Within B3LYP-D4/C-PCM, the transition state in the aqueous cleavage of the Ta-O bond of TaO(OH)2-OTaO(OH)2 (a cluster model of Ta2O5) by acid hydrolysis with H3O⁺ (2 further explicit waters, etchant at 1 mol/L, hydrolysis; at this point: Ta-O breaks) is found to have an interatomic distance r(Ta-O) for the bond to the departing group of 3.321 Å and an imaginary-mode frequency ν_i (magnitude) of 59 1/cm.
The reaction HCl(g) → Cl(surface) + 1/2 H2(g) on initially bare Ru(0001), after adsorbing 5.3 Cl per nm² (0.76 nm² cell) was studied in rev-vdW-DF2//r2SCAN+rVV10 (remark: r2SCAN+rVV10 missed its lab check), where its avg. reaction energy, zero to current coverage equals -1.72 eV.
Within r2SCAN with semicore states, an In atom (bonded to 6 O at 2.06 to 2.54 Å) in amorphous In-Ga mixed oxide with a molar In-to-Ga ratio of 1:5 (undefected host, quenched structure no. 1) (remark: such values missed their lab check, which had only other elements; a learned potential made the glass) is found to have a C_Q (e²qQ/h) of ¹¹⁵In of -265 MHz.
H at a vacancy trap on the Al sublattice of OsAl in Pm-3m (1 Os and 3 Al around H, after a single Os atom has migrated from its regular site to one normally occupied by Al) was studied in r2SCAN+rVV10 on rescaled r2SCAN geometries (remark: not checked against measurements; the lone vacancy reconstructs, with one Os atom moved from its own site to a site of Al), where its binding energy of interstitial hydrogen to the vacancy excluding ZPE (positive for attraction) equals 0.89 eV and its zero-point-corrected vacancy binding energy E_bind of interstitial H (ZPE from r2SCAN, positive when binding is favorable) equals 0.94 eV.
A C atom (bonded to 3 H and Si; one of 3 alike) of intact adsorbed SiMe3(OMe) on pristine TiN(100) (adsorption density 0.86 nm⁻²) was studied in r2SCAN on r2SCAN+rVV10 geometries (remark: the hole is probably overscreened in this small cell), where its Bader atomic charge q(C) in the core-hole final state, hole charge counted equals -1.50 e and its adsorbate's uptake of Bader electrons in response to core ionisation (overstates the charge transfer) equals 0.53.
Within r²SCAN, the fcc Rh(111) / 3.6 O atoms per nm² / fcc Rh(111) junction (listed from the bottom up, close-packed rows parallel, the two leads aligned) (remark: an idealized interface) is found to have an electrons lost per unit area by the O (Bader analysis, negative if gained) of -2.8 e/nm².
A C atom (bonded to O and Co) of intact adsorbed CoCp(CO)2 on bare amorphous InGaZnO4 (coverage 0.86 per nm²) was studied in HSE06 ΔSCF on r2SCAN+rVV10 geometries (remark: its lab check passed, but had no case like this; one small patch, and a learned potential made the glass; a bond of the surface opens; less sure, as electrons probably drifted into a level that the hole pulls down), where its C 1s XPS binding energy referred to the vacuum level of the surface before adsorption and calibrated to a single measured peak equals 293.53 eV.
the gas-phase reaction RuCp2 + Si(NH2)4 → Ru(NHSi(NH2)3)Cp + CpH (second reactant: a molecular model of an amino group; surface modeled: silicon nitride) was studied in PBE0-D3(BJ)//ωB97X-D3(BJ) (remark: not checked against measurements; the saddle lies below the separated products; another of the model's groups binds in the highest saddle, which may lie too low), where its enthalpic barrier at 298 K from infinitely separated reactants along the singlet reaction path equals 177.4 kJ mol⁻¹.
Within HSE06-D3(BJ)//r2SCAN+rVV10, the reaction Hf(NMe2)4 → HfC4H12N2* + C2H6N* + C2H6N* (Hf(NMe2)4 = tetrakis(dimethylamido)hafnium) at a full inhibitor layer of butanethiol (bound by BuSH → C4H9S* + H*; 0.7 per nm²) on dehydrated a-SiO₂ (1.4 free OH nm⁻², strained and exposed Si) (in-plane cell area 1.45 nm²) (remark: not checked against measurements; an unconfirmed saddle; one patch of a glass that a learned potential made; the slab has a lower form) is found to have an E_TS relative to the separated reactants of -1.11 eV and an E_TS − E_IS, with the adsorbed state as initial state (IS) of 1.05 eV.
Within GGA-PBEsol, Pd₂PbBi in Cm (after r2SCAN structural relaxation, unit cell with c < a < b) is found to have a mean Fermi velocity v_F of 6.26 ×10⁵ m/s.
A C atom (in C2H6Si; bonded to 3 H and Si, and to W of the surface) of the adsorbed product of the step SiMe3* → SiMe2* + Me* (earlier: SiMe3(NMe2) dissociates at its bond to NMe2) on W(110) (clean surface) (adsorption density 0.88 nm⁻²) was studied in r2SCAN ΔSCF on r2SCAN+rVV10 geometries (remark: its lab check passed, but had no case like this; the product may have lower forms), where its Fermi-referenced C 1s XPS binding energy calibrated to a single measured peak equals 283.96 eV.
Within r²SCAN, an O atom (bonded to 1 In, 1 Ga and 1 Zn; 3.93 Å from the defect) at an O vacancy holding one H (charge +1; as H on metal; the missing O was bonded to 1 Ga and 2 Zn; nearest metals Ga at 1.8 Å, Zn at 1.9 Å, Zn at 2.3 Å, Zn at 2.6 Å and Ga at 3.3 Å) in amorphous In-Ga-Zn oxide (In:Ga:Zn = 1:3:6) (remark: such values missed their lab check; a learned potential made the glass) is found to have a NQCC C_Q for ¹⁷O of 5.33 MHz and a η_Q of 0.46.
Within HSE06 ΔSCF on r2SCAN+rVV10 geometries, an F atom (bonded to Si of the surface; accepting an H bond from O) of reacted NF3 (split into N (on Si) and 3 × F (on Si)) on Si(100)-(2×1), with one OH and one H on each dimer, and every OH on the same side of the row (coverage 0.85 per nm²) (remark: not checked against measurements; other products may be lower) is found to have a F 1s BE shift (reference: F attached to N in NF₃ vapor) of -5.54 eV.
A Si atom occupying an O lattice site (SiO) in cubic SrTiO₃ in Pm-3m was studied in r2SCAN with HSE06 band edges (remark: the perfect host is probably unstable at 0 K; a further charge may be stable), where its lowest thermodynamically stable charge state equals 0.00 e.
the product complex of the gas-phase ligand exchange Al(N(CH3)2)3 + AlH3 → AlH(N(CH3)2)2 + AlH2(N(CH3)2) (multiplicity = 1) was studied in PW6B95-D3(BJ)//ωB97X-D3(BJ) (remark: not checked against measurements), where its H − H(separated reactants) at 298 K equals -248.5 kJ mol⁻¹.
Mo(N(CH3)2)(NH) adsorbed on Mo/N-terminated β-Mo2N(001) was studied in RPBE//rev-vdW-DF2 (remark: the same calculation in rev-vdW-DF2 missed its lab check), where its ΔE_f [Mo(s), CH₄(g), NH₃(g), H₂(g) reference] equals 2.49 eV.
An O atom (neighbours Ga at 1.83 Å (which has 4 O), Ga at 1.91 Å (5 O), In at 2.07 Å (6 O)) in a-InGaZnO (In:Ga:Zn = 2:1:1) (undefected host, quenched structure no. 6) was studied in HSE06 ΔSCF on r2SCAN geometries (remark: not checked against measurements; a learned potential made the glass), where its O 1s chemical shift in binding energy, referenced to the average of all O sites in the defect-free film equals 0.48 eV.
A Zn atom (bonded to 4 O; 3.86 Å from the defect) at an O vacancy holding two H (charge +2; as one H on metal and a hydroxyl; the missing O was bonded to 2 In and 2 Zn; nearest metals Zn at 1.9 Å, In at 2.0 Å, In at 2.3 Å, Zn at 3.0 Å and Zn at 3.5 Å) in amorphous In-Zn oxide (In:Zn = 1:2) was studied in LAK on r2SCAN geometries (remark: such values missed their lab check; a learned potential made the glass), where its ⁶⁷Zn quadrupolar coupling constant C_Q equals 18.8 MHz.
Within r²SCAN, a pair made of H at an interstitial site and a Si atom occupying a Ga lattice site (Hᵢ–Si_Ga) in GaN (charge 0, Cs symmetry, local vibrational mode: the highest of 11, mainly a stretch of Si-H) is found to have a proportion of the vibrational mode's kinetic energy localised on the hydrogen of the defect of 0.97 and a tilt of the defect H atom's oscillation direction away from the c-axis of 72 degrees.
Within r2SCAN ΔSCF on HSE06 geometries, a Hf atom (bonded to 5 O at 1.91 to 2.17 Å; 2.3 Å into the amorphous HfO2 from the SiO2/HfO2 interface nearest the channel's upper face) in a stack of HfO₂-on-SiO₂ dielectric stack on the (110) surface of silicon (remark: atoms' shifts narrowly missed their lab check; one small model of the interface; a final state kept from drawing electrons into an empty level; the frozen core made Hf's shifts 21% too large in test molecules) is found to have a Hf 4f binding energy shift relative to the average inside the amorphous HfO₂ of 0.17 eV.
breakdown of CHNC already adsorbed on molybdenum (111) into CH* and CN* was studied in optB88-vdW//rev-vdW-DF2 (remark: the same calculation in rev-vdW-DF2 missed its lab check), where its transition-state energy relative to the adsorbed reactant equals 0.70 eV.
the Σ55 (9-52)[11-2] symmetric tilt grain boundary in bcc Ta was studied in RPBE (remark: the same calculation in r2SCAN missed its lab check; may depend on the cell's size), where its σ_GB (grain boundary energy) equals 1.251 J/m2.
polar orthorhombic (Pca21) Hf₀.₅Zr₀.₅O₂ with Ti on 18.8% of the cation sites (stress-free, single Hf₁₃Zr₁₃Ti₆O₆₄ special quasirandom structure, collective polarization reversal through the Pbcm intermediate with oxygen crossing the cation planes) was studied in GGA-PBEsol (remark: the same calculation in r2SCAN+rVV10 missed its lab check; real films switch at far lower fields), where its forward-switching intrinsic E_c, from the steepest gradient of the energy–polarization path equals 13.1 MV/cm and its intrinsic E_c from the steepest slope of the path (backward) equals 13.2 MV/cm.
PCl₃ on fluorinated monoclinic HfO₂(-111) with 18.3 F/nm² (molecularly adsorbed at 0.76 per nm²) was studied in RPBE-D3//r2SCAN+rVV10 (remark: not checked against measurements; the surface is metastable, as it has a lower form), where its ΔE_ads (negative means binding) equals -0.26 eV.
Within RPBE, V_Ir-mediated Mn_Ir diffusion in Ir (path: the lowest for long-range travel) (remark: a rival form or path lies close; the same calculation in PBEsol missed its lab check) is found to have a lowest principal value of the migration dipole tensor, P_saddle − ⟨P_ground⟩ with the ground state averaged over its orientations (positive when it dilates the lattice) of -2.2 eV, a middle eigenvalue of ΔP = P_saddle − ⟨P_ground state⟩, with ⟨ ⟩ the average over orientations (positive for lattice expansion) of 3.0 eV and a max. principal value of the migration dipole tensor, transition state minus orientational average of the ground state (> 0 for expansion) of 13.9 eV.
Within r²SCAN, Au migration by the interstitial mechanism in TaSi2 in P6222 is found to have a Bader charge of Au in the lowest-energy configuration of -2.59 e, a local magnetic moment on Au in the most stable configuration of 0.0 Bohr magnetons, a defect relaxation volume in the ground state of 27.8 Å^3, a nearest gold-silicon separation in the lowest-energy state of 2.26 Å and a nearest gold-tantalum separation in the lowest-energy state of 2.74 Å.
the gas-phase reaction InMe2(dmp) + NH3 → InMe(NH2)(dmp) + CH4 (dmp: 3-dimethylaminopropyl) was studied in CCSD(T)//PBE0-D3(BJ) (remark: not checked against measurements; the barrier from the reactants' complex may be much higher), where its Δ‡H (one step, 298 K, from separated reactants) equals 102.8 kJ mol⁻¹.
Al diffusing by the vacancy mechanism in WSi₂ in I4/mmm (occupying the Si lattice site, associated with a missing Si atom) was studied in optB86b-vdW on r2SCAN geometries (remark: not checked against measurements; activation energies built on it missed their lab check), where its migration barrier within the (001) plane equals 0.57 eV, its upper bound on the migration barrier for three-dimensional diffusion equals 1.68 eV and its highest transition-state energy among the impurity hops, referenced to the ground-state impurity–vacancy complex equals 0.52 eV.
Within r2SCAN+rVV10, lanthanum-doped zinc blende Al₀.₆₇Sc₀.₃₃N, 2.08 at.% on the cation sublattice (σ = 0, single SQS configuration, Al₃₁Sc₁₆LaN₄₈) is found to have a mean net Bader charge of Al of 2.48 e, a mean net Bader charge of Sc of 1.86 e, a mean net Bader charge of La of 1.75 e and a mean net Bader charge of N of -2.26 e.
ZrO₂:(Sc,V) in the polar Pca2₁ phase, on 9.38% and 9.38% of cation sites respectively (σ = 0, single SQS configuration, Zr₂₆Sc₃V₃O₆₄) was studied in r²SCAN (remark: not checked against measurements), where its B_H equals 164 GPa and its modulus of rigidity (Hill average) equals 63 GPa.
A Ta atom occupying an Al lattice site (TaAl) in InAl₇N₈ in Cm (ordered alloy, Wyckoff position 4b, coordinated by 4 N at an average distance of 1.90 Å) was studied in DD-RSH-CAM, where its minimum Ta–N interatomic distance in charge state +2 equals 1.93 Å, its off-center displacement of Ta (charge state +2) equals 0.05 Å, its minimum Ta–N interatomic distance in charge state +1 equals 1.96 Å, its off-center displacement of Ta (charge state +1) equals 0.18 Å, its minimum Ta–N interatomic distance in charge state 0 equals 2.05 Å and its off-center displacement of Ta (charge state 0) equals 0.24 Å.
a freestanding (001)-oriented ZrO₂ thin film 6 cation layers thick, cut from the ferroelectric orthorhombic Pca2_1 phase (polar c axis, 1×2 cell, 2 OH⁻ on the P+ face, 2 H⁺ on the P− face and 1 Ti_Zr per 53 Å², Ti in the P+ surface cation layer) was studied in r2SCAN+rVV10 (remark: not checked against measurements), where its E_sol (from rutile TiO₂, releasing m-ZrO₂) equals -0.668 eV per Ti.